Simulation summary

Within r2SCAN+rVV10, Co4HfZrSi4 (space group Cmmm) is found to have a volume of 13.1 Å³ per atom.
Within r2SCAN+rVV10+SOC, Hf3ZnAl2 (space group P4/mmm) is found to have a volume of 18.1 Å³ per atom.
Fe3CoB2 (space group Fmm2) was studied in HSE06, where its volume equals 9.4 Å³ per atom.
Within r2SCAN+D3(BJ), Li2AgBiBr6 (space group R3) is found to have a volume of 26.8 Å³ per atom.